DFT results

[r²SCAN+rVV10] CdFe2S4 (cadmium iron sulfide) (space group I-4): max. atomic moment = 3.39 μ_B, μ_0M_s = 0.00 T, energetic preference for ferromagnetism over the lowest-lying alternative ordering = -526 meV per magnetic atom